At the r2SCAN level, the (103) facet of tetragonal Cu2K4STe2 in I-42m, #121 (remark: perhaps lowered by a distortion) shows a surface formation energy of 0.16 J/m2.
At the r2SCAN level, the (02-21) facet of rhombohedral Ba2O6TaTl in R-3, #148 shows a surface formation energy of 1.07 J/m2.
At the r2SCAN level, the (331) facet of cesium titanium iodide double perovskite (remark: perhaps lowered by a distortion) shows a surface formation energy of 0.09 J/m2.
According to r2SCAN+rVV10, the (0001) facet of hexagonal ordered InSe0.75S0.25 in P63mc, #186 has a surface formation energy of 0.13 J/m2.
According to r2SCAN, the (100) facet of orthorhombic rubidium stannate (Rb2SnO3) in Cmcm, #63 has a surface formation energy of 0.44 J/m2.
According to r2SCAN, the (101) facet of tetragonal lithium calcium silicate (Li2CaSiO4) in I-42m, #121 has a surface formation energy of 1.17 J/m2.
At the r2SCAN level, the (211) surface of PbLa7GaAl7O24 in P1 shows a surface formation energy of 1.54 J/m2.
At the r2SCAN level, the (331) facet of cubic O7Pa2Pb2 in Fd-3m, #227 shows a surface formation energy of 0.74 J/m2.
At the r2SCAN+rVV10 level, the (121) facet of tetragonal PdPtSe2 in P42/m, #84 shows a surface formation energy of 0.99 J/m2.
At the r2SCAN+rVV10 level, the (-121) facet of triclinic CS6SiTl4 in P-1, #2 (remark: perhaps lowered by a distortion) shows a surface formation energy of 0.23 J/m2.
According to r2SCAN, the (001) surface of La3YSi4O13 in P-1 has a surface formation energy of 0.90 J/m2.
According to r2SCAN, the (10-18) surface of Ta4CN3 in P63/mmc has a surface formation energy of 2.96 J/m2.
At the r2SCAN+rVV10 level, the (100) facet of tetragonal BCuS2 in P41212, #92 shows a surface formation energy of 0.30 J/m2.
According to r2SCAN, the (100) facet of cubic ordered Hf0.5Zr0.5Ru in Fm-3m, #225 has a surface formation energy of 2.54 J/m2.
At the r2SCAN level, the (010) surface of La2AgSbO6 in P21/c shows a surface formation energy of 1.04 J/m2.
According to r2SCAN, the (110) facet of cubic AlIr2Mg in Fm-3m, #225 has a surface formation energy of 2.29 J/m2.
According to r2SCAN, the (001) facet of tetragonal Ag5GaIn12Zr30 in I422, #97 has a surface formation energy of 1.46 J/m2.
At the r2SCAN level, the (10-12) surface of LaSc7Au8Ge8 in P3m1 shows a surface formation energy of 1.16 J/m2.
According to r2SCAN, the (100) surface of Na2MoO4 in Fd-3m (remark: may be polar) has a surface formation energy of 1.38 J/m2.
According to r2SCAN, the (10-10) facet of hexagonal MgN6Ta5 in P63/mmc, #194 has a surface formation energy of 2.52 J/m2.
According to r2SCAN+rVV10, the (112) facet of orthorhombic Lu3Pd5 in Cmcm, #63 has a surface formation energy of 1.66 J/m2.
At the r2SCAN level, the (010) surface of LiCuZnTe2 in Cm shows a surface formation energy of 0.32 J/m2.
At the r2SCAN level, the (20-1) facet of monoclinic Ge2Zr5 in C2/c, #15 shows a surface formation energy of 1.70 J/m2.
According to r2SCAN, the (10-1) facet of monoclinic Al2Hg2S5 in C2, #5 has a surface formation energy of 0.31 J/m2.